revTPSS run on Ag2BaGeSe2S2 (space group Fmm2) (remark: doubtful: it includes the strain energy of another functional's geometry) finished: energy of mixing from BaAg2GeS4 and BaAg2GeSe4 in the I-42m structure = 6.127 meV/atom